Simulation summary

- CdGePSb in Cc, P1 order with 67% unlike pairs: MACE-MPA-0+D3(BJ) (machine-learned potential) total-energy difference E − E(ordered I212121) -39.44 meV atom⁻¹
- In₂O₆BrCl in R3m, No. 160: r2SCAN0+SOC mean atomic volume 17.7 Å3/atom
- In₄Pd₄Co₄Zr₃Hf in P4̄3m, No. 215: GGA-PBEsol mean atomic volume 16.2 Å3/atom
- Zn₆NbY₅ in Immm, No. 71: r²SCAN D_calc 6.096 g cm⁻³, average nearest-neighbor distance 2.887 Å, lattice parameter along the a axis 4.964 Å, b 6.855 Å, lattice parameter c 14.89 Å, mean Nb-site bond distance (CN = 8) 2.818 Å
- RhCr in Pmma, No. 51: LAK N(E) within ~0.2 eV of EF 1.040 states/eV per atom, Fermi velocity averaged over the Fermi surface 3.523 10⁵ m/s
- C₂H₆N₁₀O₂ in P1̄, No. 2, (001) biaxial strain, ε = +2%: LDA calculated Eg 3.39 eV
- MgPb₃O in Pm3̄m, No. 221: MACE-MPA-0 (machine-learned potential) mean atomic volume 25.5 Å3/atom
- PdCuMg₄Ge₂ in P6̄m2, No. 187: r²SCAN mean atomic volume 17.7 Å3/atom
- Ni₂CoTa in P4/mmm, No. 123: HSE12s N(E) within ~0.2 eV of EF 0.145 states/eV per atom, GH 124.0 GPa, isotropic Young's modulus in the Voigt–Reuss–Hill (VRH) scheme 320.9 GPa, single-crystal elastic constant C11 382.1 GPa, single-crystal elastic constant C12 216.5 GPa, single-crystal elastic constant C13 180.8 GPa
- wolframite TaInO₄, uniaxial strain ε = -3% along [100]: LAK (remark: doubtful) hole effective mass (harmonic mean over directions) 2.295 mₑ
- Y₂Cd₃O₆ in R3m, No. 160: rMS-RPBEl (remark: doubtful: it includes the strain energy of another functional's geometry) formation energy per atom -1.98 eV per atom
- Hg₂CdMg₂Te₅ in C2, No. 5: HSE D_calc 5.745 g cm⁻³, average nearest-neighbor distance 2.815 Å
- beta-cristobalite-type GeO₂ in I4̄2d, No. 122: GGA-PBEsol calculated Eg 3.76 eV [experiment: GeO2 (rutile, P42/mnm): band gap = 4.68 eV]
- Sc₂BaTe₄O₁₂ in P1̄, No. 2: mBEEF electron band mass 1.55 mₑ
- BiYO₄ in I4₁/amd, No. 141: GGA-PBEsol (remark: without LO-TO splitting) highest Γ-point phonon frequency 684 cm⁻¹
- GaBAs2 in R3m: r²SCAN formation energy per atom -0.07 eV per atom